First-principles data

r2SCAN run on rhombohedral HfLa₂MgO₆ (R3̄) finished: average volume per atom = 13.0 Å³/atom